Task: estimate the r2SCAN result for an O atom (bonded to 1 In, 2 Ga and 1 Zn at 1.85 to 2.25 Å) in amorphous In-Ga-Zn oxide (In:Ga:Zn = 3:2:1) (defect-free, quenched sample 4) (remark: such values missed their lab check; a learned potential made the glass).
Answer: ¹⁷O quadrupole coupling constant (C_Q) -2.53 MHz and EFG asymmetry parameter η 0.36

Q: What does PBEsol on HSE06 geometries give for Li on Ga's site next to Ti on Ga's site in beta-Ga2O3 (C2/m) (charge +2, spin 3/2, on the Ga site with 4 O at a mean 1.84 Å and the Ga site with 6 O at a mean 2.00 Å, about Cs symmetry, nucleus: Ga with 6 O at 1.93 to 2.06 Å, 4.4 Å from the atom with the most spin, mean of 2 alike) (remark: the ground state is unsure; the isotropic part lacks core polarization)?
A: The isotropic hyperfine parameter a(⁶⁹Ga) is -19.4 MHz and the ⁶⁹Ga anisotropic hyperfine parameter b (A∥ = a + 2b) is -0.19 MHz.